Simulation summary

Formula; Symmetry; System; Theory; Remark; Result
diamond-cubic germanium; Fd-3m, #227; Pt_Ge, minimum-energy configuration at every charge state; DD-r²SCAN; the spin is unsure; "relaxation volume (charge state -1, electron reservoir at the VBM) 0.0 Å³; relaxation volume in charge state -1 with the Fermi level at the conduction band minimum -7.8 Å³; min. slope of formation energy vs. (001) biaxial tensile strain across orientational variants of the defect, q = -1, EF = VBM -105 meV/%; maximum dE_f/dε over defect orientations for biaxial tensile strain in the (001) plane, q = -1, EF at the VBM 53 meV/%; lowest slope of formation energy vs. tensile strain among defect orientations, uniaxial stress along [110], charge -1, Fermi level at the valence band maximum -95 meV/%; strain coefficient of the formation energy (tension positive) for uniaxial loading along [110] with free lateral relaxation, most positive over orientations, charge -1, Fermi level at EV 26 meV/%"
rhenium; P6_3/mmc, #194; interstitial N diffusion, rate-limiting transition state for 3D diffusion, N adjacent to 4 Re; r²SCAN; rough, from a coarse k-mesh; relaxation volume ΔV_rel 9.1 Å³
zirconium silicate; I4_1/amd, #141; Y_Zr-P_Si, minimum-energy configuration at every charge state; DD-r²SCAN; not checked against measurements; "relaxation volume in charge state 0 6.1 Å³; rate of change of formation energy with (001) in-plane biaxial tensile strain at charge 0 -171 meV/%; strain derivative of the defect formation energy under uniaxial tension along [100], charge state 0 -81 meV/%"
bixbyite indium oxide; -; N_O-Hf_In, minimum-energy configuration at every charge state; DD-r²SCAN; not checked against measurements; "relaxation volume in charge state 0 0.8 Å³; (dE_f/dε_∥)_min over orientations, (001) biaxial strain, tension positive, q = 0 -18 meV/%; maximum dE_f/dε over defect orientations for biaxial tensile strain in the (001) plane, charge state 0 -3 meV/%; strain derivative of the defect formation energy for uniaxial stress along [110] (tensile strain positive), charge state 0, minimum over defect orientations -14 meV/%; rate of change of the formation energy with uniaxial-stress tensile strain along [110], q = 0, highest value over orientations 5 meV/%"
alpha-alumina; -; Va_Al-Zn_Al, minimum-energy configuration at every charge state; r²SCAN; not checked against measurements; "relaxation volume (charge state -2, electron reservoir at the VBM) 8.5 Å³; relaxation volume in charge state -2 with the Fermi level at the conduction band minimum -7.4 Å³"
4H-silicon carbide; P6_3mc, #186; Ge_Si-B_C, minimum-energy configuration at every charge state; DD-r²SCAN; not checked against measurements; "relaxation volume (charge state -1, electron reservoir at the VBM) 8.1 Å³; relaxation volume in charge state -1 with the Fermi level at the conduction band minimum 7.6 Å³; strain derivative of the defect formation energy, dE_f/dε, for biaxial tension in the (001) plane, q = -1, EF at the VBM -180 meV/%; lowest slope of formation energy vs. tensile strain among defect orientations, uniaxial stress along [100], charge -1, Fermi level at the valence band maximum -75 meV/%; strain coefficient of the formation energy (tension positive) for uniaxial loading along [100] with free lateral relaxation, most positive over orientations, charge -1, Fermi level at EV -70 meV/%"
diamond cubic silicon; -; Se_Si-N_Si, minimum-energy configuration at every charge state; HSE; -; "relaxation volume (charge state +1, electron reservoir at the VBM) -16.6 Å³; relaxation volume in charge state +1 with the Fermi level at the conduction band minimum -19.5 Å³; strain derivative of the defect formation energy, dE_f/dε, for biaxial tension in the (001) plane, q = +1, EF at the VBM 128 meV/%; lowest slope of formation energy vs. tensile strain among defect orientations, uniaxial stress along [110], charge +1, Fermi level at the valence band maximum -26 meV/%; strain coefficient of the formation energy (tension positive) for uniaxial loading along [110] with free lateral relaxation, most positive over orientations, charge +1, Fermi level at EV 145 meV/%"
HfSiO4; I41/amd; B on Si's site next to F on O's site, in its lowest form at each charge; DD-r²SCAN; not checked against measurements; "relaxation volume (charge state +1, electron reservoir at the VBM) -1.9 Å³; relaxation volume in charge state +1 with the Fermi level at the conduction band minimum 2.0 Å³"